## adsorbed NO on Ru(0001) bearing 1.3 preadsorbed 1,5-cyclooctadiene (cod) molecules per nm², 1.59 nm² cell, cod: 1,5-cyclooctadiene
RPBE//rev-vdW-DF2 results
remark: the same calculation in rev-vdW-DF2 missed its lab check on clean surfaces; the clean surface's cell may differ in width
coverage-induced change in adsorption energy from the clean surface (positive if weaker): -0.11 eV